First-principles data

formula	space group	system	functional	remark	result
clean (110) surface of tantalum	-	O atom (in OH; bonded to H, and to 3 Ta of the surface; one of 2 alike) of reacted H2O2 (split into 2 × OH (on Ta)), areal coverage of 0.81 per square nanometer	RPBE ΔSCF on r2SCAN+rVV10 geometries	other products may be lower	O 1s binding energy (referenced to the Fermi level, calibrated to one measured line) 532.77 eV
single Ti atom adsorbed on the Ru(0001) surface at a biaxial tensile strain of 3%	-	-	RPBE	the same calculation in r2SCAN+rVV10 missed its lab check on metal adatoms	energy change on adsorbing an isolated atom on the surface (negative if bound) -5.703 eV
AlTi2C	P63/mmc, No. 194	phosphorus hopping between interstitial positions, (001) in-plane, fastest direction overall, P2 gas at 1 bar, extrapolated from infinite dilution assuming no compound forms	PBEsol + harmonic transition-state theory on rescaled r2SCAN geometries and vibrations	not checked against measurements; beyond the dilute limit, so only a formal value	base-10 logarithm of the permeability in atoms per meter per second at 100 °C 34.9; base-10 logarithm of the permeability in atoms per meter per second at 400 °C 27.3; base-10 logarithm of the permeability in atoms per meter per second at 800 °C 23.8
amorphous phase of In-Ga-Zn-O with 3:2:1 cation stoichiometry	-	O atom (bonded to 1 In and 2 Ga; 2.75 Å from the defect) at interstitial H (charge -1; as H on metal; nearest metals In at 1.8 Å, Ga at 2.0 Å, Zn at 2.0 Å, Ga at 2.8 Å and Ga at 3.1 Å)	r²SCAN	not checked against measurements; a learned potential made the glass; usually not the lowest form at this charge; without the cell's charged background, about 0.2 eV higher per unit of positive charge; with the core hole its sign may differ	O 1s binding energy shift in the initial-state approximation, relative to the O mean in the pristine film 0.33 eV; ΔE_B(O 1s, initial state) with respect to the same site in the defect-free cell -0.11 eV
V_O near the HfSiO4/Si(001) interface	-	at 7.4 Å from interface 2 into a-HfSiO4 (bottom Si(001) face / a-HfSiO4), site bonded to 1 Hf plus 1 Si	HISS	one site in one model; a metastable level in HSE06; not converged with the cell's size; a lower structure may be missing; the same calculation in HSE06 missed its lab check	+2/+1 trap level above the silicon valence band edge 0.64 eV
amorphous phase of In-Ga-Zn-O with 4:2:3 cation stoichiometry	-	Zn atom (neighbours O at 1.94, 1.94 and 2.06 Å; H at 1.58 Å; nearest metal Zn at 2.87 Å; 1.58 Å from the defect) at interstitial H (charge -1; as H on metal; nearest metals Zn at 1.6 Å, In at 2.0 Å, Zn at 2.7 Å, Zn at 2.8 Å and Zn at 3.1 Å)	r²SCAN	not checked against measurements; a learned potential made the glass; usually not the lowest form at this charge; includes a lasting rearrangement of the glass; without the cell's charged background, about 0.2 eV higher per unit of positive charge; with the core hole its sign may differ	Zn 1s binding energy shift in the initial-state approximation, relative to the Zn mean in the pristine film 0.38 eV; ΔE_B(Zn 1s, initial state) with respect to the same site in the defect-free cell 0.29 eV
bare MgO(100)	-	one impact of a neutral 15 eV Ar atom, incident along the normal, aimed at a point 0.1 Å from the highest Mg atom, on a line that passes 0.10 Å from Mg at the top and 0.09 Å from O 2.1 Å below the top, slab at 0 K, depths below the host's highest atom, negative above it	r2SCAN molecular dynamics	one trajectory, not a mean	distance from the projectile to the nearest atom at 1.3 fs 4.08 Å; distance from the projectile to the nearest atom at 8.9 fs 3.43 Å; distance from the projectile to the nearest atom at 16.5 fs 2.78 Å; distance from the projectile to the nearest atom at 24.2 fs 2.13 Å; distance from the projectile to the nearest atom at 34.6 fs 1.63 Å; distance from the projectile to the nearest atom at 75.4 fs 2.22 Å
amorphous In-Zn oxide (In:Zn = 1:1)	-	O atom (bonded to 3 In; to 4 In without the defect; 2.03 Å from the defect) at an O vacancy holding two H (charge 0; as two H on metals; the missing O was bonded to 3 In; nearest metals In at 1.9 Å, In at 2.3 Å, In at 2.4 Å, Zn at 3.2 Å and Zn at 3.3 Å)	HSE06 on r2SCAN geometries	such values missed their lab check; a learned potential made the glass; includes a lasting rearrangement of the glass	C_Q(¹⁷O) 6.35 MHz
vitreous TeO2	-	reaction Te-O + NH3 → Te-NH2 + H-O of one molecule with one Te-O bond, attack at the Te of one TeO4 unit, 2.12 Å bond picked for low final-state energy, leaving O shared by 2 Te with a bridging angle of 141°	PBE0-D3(BJ) on r2SCAN+rVV10 geometries	barely checked against measurements; a learned potential made the glass; other bonds change too; probably about 0.2 eV too low, to judge by coupled cluster on molecules; the highest of 2 saddles	activation energy relative to the molecule's lowest-energy state next to the bond 0.06 eV
diamond-cubic Ge	Fd-3m	C on Ge's site next to interstitial F, at the measured lattice, charge +1, Cs symmetry	r²SCAN	-	shortest F–Ge bond length at the defect (64-site supercell, single k-point) 1.876 Å; ⟨d(C–Ge)⟩ (defect C, 2 neighbors, 64-site cell, 1 k-point) 2.054 Å; total spin moment m_spin 0 Bohr magnetons
SiH2Cl2 on fluorinated bixbyite In2O3(111) (10.1 F/nm²)	-	coverage 0.56 × 10¹⁴ cm⁻², molecular state	r2SCAN+rVV10	not checked against measurements; one of several forms of this termination; at best metastable, as a reacted form is lower in r2SCAN+rVV10	adsorption energy (negative if bound) -0.75 eV
clean (110) surface of tungsten	-	O atom (in CO; bonded to C, and to W of the surface; one of 2 alike) of the adsorbed product of the step Co(C5H5)(CO)* → Co(C5H5)* + CO* (earlier: CoCp(CO)2 dissociates at its bond to CO), areal coverage of 0.88 per square nanometer	r2SCAN ΔSCF on r2SCAN+rVV10 geometries	not checked against measurements; the product may have lower forms	ΔE_B(O 1s) + Φ(adsorbate-free surface), relative to gaseous (C5H5)Co(CO)2, O bonded to C -3.09 eV; initial-state part of the O 1s shift (relative to O bonded to C in gaseous CoCp(CO)2, after adding the adsorbate-free surface's work function) 0.20 eV; final-state (screening) part of the O 1s shift (relative to O bonded to C in gaseous CoCp(CO)2, after adding the adsorbate-free surface's work function) -3.29 eV
Si(NH2)(OH)2-NH2 + HO2⁻ (O-O intact) in aqueous solution, Si-N bond cleavage (silicon nitride cluster model)	-	3 extra explicit H2O, [etchant] = 1 M, associative pathway	ωB97M-V/SMD//B3LYP-D4	this method missed its lab check; ωB97M-V's Si-N barriers are far below those from measured etch rates	Gibbs free energy barrier at 25 °C (largest rise from the reactants or any preceding minimum) 32.9 kJ/mol; log10 of the pseudo-first-order Eyring rate constant per bond in s⁻¹ at 25 °C and 1 mol/L etchant 7.0; log_10 of the second-order transition-state theory rate constant per bond in M⁻¹ s⁻¹ (25 °C, dilute limit) 7.0
hydroxylated wz-ZnO(10-10) surface bearing 3.0 terminal and 3.0 bridging OH plus 3.0 H2O per nm²	-	reaction O-H* + Si2Cl6 → O-Si(SiCl3)Cl2* + HCl (first ligand exchange; SiCl3 = trichlorosilyl), 1.34 nm² simulation cell	RPBE//r2SCAN+rVV10	r2SCAN+rVV10 missed its lab check on barriers; a barrierless path may exist; a lower path may exist	energy of the transition state above the separated reactants 0.98 eV; barrier for the back reaction out of an intermediate 0.71 eV; overall energy barrier including desorption (largest rise from any state to a later one) 0.98 eV
θ-TaN(0001), with a full layer of NH in the places of the next N	-	band of the symmetric Ta-N stretch of NH bonded to three Ta (mixed with the skeletal bend at NH bonded to three Ta; 11 modes per cell), slab model with a cell area of 0.9 nm²	r2SCAN+rVV10	such values missed their lab check in r2SCAN+rVV10; an idealized termination	harmonic band position averaged over modes with intensities as weights 596 1/cm; ν̃_harm with H replaced by ²H 556 1/cm
Ga-Zn-O in the amorphous phase (Ga:Zn at. ratio 5:1)	-	O atom (bonded to 3 Ga; 2.84 Å from the defect) at an O vacancy with one H 2.0 Å away (charge -1; as H on metal; the missing O was bonded to 3 Ga; the metals nearest to the vacant site are Ga at 1.2 Å, Ga at 1.5 Å, Ga at 2.9 Å, Ga at 3.3 Å and Ga at 3.5 Å)	r²SCAN	such values missed their lab check; a learned potential made the glass; metals trap two of the electrons; includes a lasting rearrangement of the glass	C_Q(¹⁷O) 5.78 MHz; EFG asymmetry parameter η 0.49
4H-silicon carbide	P63mc, No. 186	complex of a substitutional germanium impurity at the silicon site and an interstitial hydrogen atom, quasi-cubic (k) Si site, total magnetic moment 0 μB for q = +1 and 1 μB for q = 0, metastable configuration for q = +1	HISS	one charge is never the lowest (negative U)	configuration-coordinate difference ΔQ between the q = +1 and q = 0 equilibrium geometries 1.71 amu^½ Å; largest atom displacement on changing charge state, +1/0 1.22 Å
H2O attack on the Si–Si bond of the silicon model cluster SiH3–SiH3 in aqueous solution	-	associative mechanism, in pure water, 4 extra water molecules treated explicitly	ωB97M-V/SMD//B3LYP-D4	this method missed its lab check	Gibbs free energy barrier at 25 °C (largest rise from the reactants or any preceding minimum) 127.1 kJ/mol; decadic logarithm of the Eyring–Polanyi rate per bond in s⁻¹ at 25 °C in neat water -9.5
second transition state in the aqueous cleavage of the Si-N bond of SiF2-NH in the ring SiF2NH(SiH2NH)3 (a cluster model of silicon nitride) by acid hydrolysis with H3O⁺	-	3 further explicit waters, etchant at 1 mol/L, associative path; at this point: H transfer	ωB97M-V/SMD//B3LYP-D4	-	Wiberg bond index of the Si–N bond to the leaving group 0.53; central Si atomic charge (IAO) 1.91 e; IAO charge on the leaving N -0.95 e
cadmium telluride	-	substitutional tungsten impurity at the cadmium site, global-minimum configuration found for each charge state	r²SCAN	not checked against measurements	relaxation volume ΔV_rel of the +2 charge state, Fermi energy at the valence band edge 6.2 Å^3; trace of the relaxation volume tensor for q = +2, E_F at the CBM 31.7 Å^3; gradient of formation energy against tensile biaxial strain, (001) plane, charge +2, p-type limit (E_F at VBM) -10 meV/%; formation energy change per unit tensile strain under [110] uniaxial stress, q = +2, E_F at the valence band maximum -5 meV/%
trigonal lithium niobate	-	substitutional bromine impurity at the oxygen site	r2SCAN with HSE06 band edges	this method missed its lab check on levels	no-phonon line energy for electron trapping by the defect in charge state +2 3.83 eV; Franck–Condon shift for electron capture at charge +2 1.20 eV; mean phonon energy ħω for electron capture at q = +2 54 meV; lower limit of the Huang-Rhys parameter for electron capture at q = +2 22.1; classical barrier height E_b for radiationless electron capture at defect charge +2 1.45 eV; luminescence band width at 300 K for capture of an electron by the defect with charge +2 0.68 eV
clean monoclinic HfO2(-111) surface	-	surface Hf atom (bonded to 6 O, and to Si of the adsorbate; 1.1 Å below the adsorbate-free surface's top heavy atom) beside the adsorbed product of the step SiCl3* → SiCl2* + Cl* (earlier: Si2Cl6 dissociates at its bond to SiCl3; SiCl3 = trichlorosilyl), areal coverage of 0.76 per square nanometer	PBEsol ΔSCF on r2SCAN+rVV10 geometries	its lab check passed, but had no case like this; its calibration, in a metal, may not carry over; the product may have lower forms; less sure for a transition metal in a compound	Hf 4f7/2 binding energy (referenced to the vacuum level of the adsorbate-free surface, calibrated to one measured line) 21.24 eV
clean anatase TiO2(101) surface	-	C atom (bonded to N and 2 C; C-N 1.36 Å, C-C 1.40 to 1.41 Å) of intact adsorbed benzotriazole, areal coverage of 0.86 per square nanometer	PBEsol ΔSCF on r2SCAN+rVV10 geometries	its lab check passed, but had no case like this	C 1s binding energy (referenced to the vacuum level of the adsorbate-free surface, calibrated to one measured line) 291.06 eV
loss of one H atom from adsorbed CHCHCCHCHCHCC to the Rh(100) surface, leaving CHCHCCCHCHCC* and H*	-	-	harmonic transition-state theory on r2SCAN+rVV10//rev-vdW-DF2	the same calculation in rev-vdW-DF2 missed its lab check on barriers; a much lower path may exist	decadic logarithm of the forward rate coefficient in s⁻¹ at 200 °C 2.4; decadic logarithm of the forward rate coefficient in s⁻¹ at 300 °C 4.4; decadic logarithm of the forward rate coefficient in s⁻¹ at 400 °C 5.9; log10 of the reverse rate coefficient in s⁻¹ per surface site at 300 °C, for unit coverages of the reacting species 4.3
SiH3SiH2 adsorbed on Si-terminated tetragonal WSi2(112) precovered with 14.5 Si per nm²	-	1.24 nm² cell	rev-vdW-DF2	this method missed its lab check on clean surfaces; an adsorbed state may be short-lived; the search may have missed a lower arrangement of the layer	ΔE_f [SiH4(g)/H2(g) reference] -1.01 eV; shift in adsorption energy vs. the clean surface (positive if weaker) -0.05 eV
indium gallium zinc oxide	R3m, No. 160	substitutional chromium impurity at the zinc site, ordered configuration, +2 charge state, 2 unpaired spins, carrier scattering excluded, defect density 1e20 cm⁻³	r2SCAN + T-matrix and Boltzmann transport	this method missed its lab check on dopants that give free carriers; the defect's scattering is probably a little low; leaves out scattering by the defect's spin or reorientation; the real, disordered material conducts heat much less well	mean defect-induced phonon scattering rate at 0.5 THz 0.016 ns⁻¹; mean defect-induced phonon scattering rate at 1.5 THz 3.3 ns⁻¹
Si-terminated (10-11) slab of hexagonal MoSi2 with adsorbed cyclic CH2CH2CH2CHCHCH	-	-	RPBE//rev-vdW-DF2	the same calculation in rev-vdW-DF2 missed its lab check	ΔE_f [CH4(g)/H2(g) reference] 6.58 eV
ligand-exchange pathway from WH(O)F3 + SiH4 to WH2(O)F2 + SiH3F in the gas phase	-	-	CCSD(T)//ωB97X-D3(BJ)	not checked against measurements	H(products) − H(reactants) at 298 K -13.3 kJ/mol
a free-standing (111) film of 6 cation layers cut from polar orthorhombic (Pca21) HfO2	-	polar axis c, 1×2 cell, with 2 × (OH⁻ added on the positive face and H⁺ added on the negative face), doped with 2 Al for Hf and 1 O vacancy per 90 Å² cell, dopants in the outermost cation layer at the polarization's negative face	LDA on r2SCAN+rVV10 geometries	not checked against measurements; includes a lasting rearrangement of the host	energy of solution with corundum consumed and monoclinic HfO2 released 0.561 eV per Al
Ga3≡N• dangling bond near the HfO2/GaN(0001) interface	-	1.2 Å into the GaN from interface 2, the N face, (000-1), of GaN against HfO2, total charge 0, reaction: N• + H2 → N-H + H	RPBE + transition-state theory with a kT/h prefactor	one path at one site in one model; the released atom ends up bonded, not free; the products have a lower arrangement; not checked against measurements	log10(k_rev/s⁻¹) with zero-point energy correction at 125 °C -11.0; log10(k_rev/s⁻¹) with zero-point energy correction at 400 °C -1.0
initially clean rutile SnO2(110) with 0.8 O atoms per nm² each replaced by 2 F atoms	-	in-plane supercell area: 1.29 nm2	r2SCAN+rVV10	sensitive to the slab's thickness	vacuum-level shift ΔE_vac from the unmodified surface, with the slab-interior potential as reference 0.29 eV
beta-silicon nitride	-	complex of a substitutional magnesium impurity at the silicon site and an interstitial hydrogen atom, N↑ − N↓ equivalent to 1 μB at q = 0 and 0 μB at q = -1, higher-lying local minimum at q = -1	r²SCAN	-	configuration-coordinate difference ΔQ between the q = 0 and q = -1 equilibrium geometries 0.89 amu^½ Å; largest atom displacement on changing charge state, 0/-1 0.09 Å